At the PET-OMAD-S (machine-learned potential) level, the Ti4Nb2CN5(100) surface (space group C2/m, monoclinic) (9.1 Å thin film) shows a γ_surf of 2.60 J m-2.
At the DFT-PBEsol level, chalcopyrite ZnSnAs2 (space group I-42d) shows an elastic stiffness constant C44 of 42.66 GPa, an isotropic Poisson ratio (VRH) of 0.277, a polycrystalline longitudinal elastic wave velocity v_l of 4.348 km s⁻¹, a transverse sound velocity v_t of the polycrystalline aggregate of 2.417 km s⁻¹ and a Debye temperature from elastic constants of 274.0 K. Experiment gives it a transverse speed of sound of 2.49 km/s and a Debye temperature of 271 K (chalcopyrite).
At the DFT-r2SCAN level, a neutral Sn-on-Pd antisite in LaPdAuSn2 (space group P4/nmm) (30-atom cell) shows a mean radial shift ⟨Δr⟩ of the defect's first neighbours (negative if inward) of 0.174 Å and a largest displacement magnitude among host-lattice atoms of 0.528 Å.
According to DFT-r2SCAN, Y substituting for Ba in cubic perovskite BaNbO3 (space group Pm-3m) (1 in 8) (remark: doubtful: a label or description may not fit the structure that was computed) has an avg. dopant–NN distance (12 neighbors) of 2.841 Å.
At the PET-OMat-S+D3(BJ) (machine-learned potential) level, tellurium-site sulfur in ordered ZnSe0.75Te0.25 (space group Pmm2, orthorhombic) (site fraction 1/4) shows a substitution energy E_sub of -0.74 eV.
At the DFT-r2SCAN level, titanium-site molybdenum in CaTi2O4 (space group Cmcm, orthorhombic) (site fraction 1/12) shows a substitution energy E_sub of 3.41 eV.
At the vdW-DF2 level, the CdO(0001) surface (space group P63/m, hexagonal) (5.6 Å thin film) (remark: doubtful: it includes the strain energy of another functional's geometry) shows a γ_surf of 0.69 J m-2. Measurements on CdO (Fm-3m) find a mean surface energy of 0.5 J/m² (rough surface enthalpy from heat of dissolution of powder, heat of solution calorimetry).
At the rigid-ion Morse (force field) level, Ba2Sr3CaO6 (space group C2, monoclinic) shows a transverse sound velocity v_t of the polycrystalline aggregate of 2.699 km s⁻¹ and a Debye temperature from elastic constants of 343.7 K.
According to mBEEF, a neutral calcium self-interstitial in K2CaSn2S4 (space group C2/m, monoclinic) (27-atom supercell, elemental reference states) (remark: doubtful: it includes the strain energy of another functional's geometry) has a ΔE_f of -1.51 eV.
At the r2SCAN+D4 level, tellurium-site chlorine (site 5 of 5) in La2Te5 (space group P21/m, monoclinic) (site fraction 1/20) (remark: doubtful: it includes the strain energy of another functional's geometry) shows a substitution energy E_sub of -0.45 eV.
According to r2SCAN+SOC, the neutral silicon vacancy (site 3 of 3) in La2TiIr3Si4 (space group P-4m2, tetragonal) (30-atom supercell, elemental reference states) (remark: doubtful: it includes the strain energy of another functional's geometry) has a ΔE_f of 2.72 eV.
According to vdW-DF3-opt2, the ordered In0.4Ga0.6P(100) surface (space group I-4m2, tetragonal) (7.9 Å thin film) has a computed band-gap energy of 1.12 eV. Measurements on In0.4Ga0.6P (alloy, F-43m) find a band gap of 1.85 eV (approximate, 30-35 nm film made by In ion implantation into GaP(111) and annealing).
At the WC level, the (110) surface of TaCo2Ga (space group Fm-3m) (4.2 Å film) shows a net spin moment of 0.00 Bohr magnetons per atom.
At the DFT-r2SCAN level, tin-site lead in Sc4Ru2GaSn (space group R-3m, rhombohedral) (site fraction 1/4) shows a DOS within ~0.4 eV of E_F of 0.485 states/eV per atom.
According to r2SCAN+SOC, La2WMoC3 (space group Cm, monoclinic) has a DOS within ~0.4 eV of E_F of 0.453 states/eV per atom.
At the optB88-vdW level, the neutral hydrogen interstitial in Na3Ca3AlSb4 (space group P63mc, hexagonal) (44-atom host supercell) (remark: doubtful) shows a M_tot per cell of 0.001 μ_B and a highest spin magnetic moment among all atomic sites of 0.000 μ_B.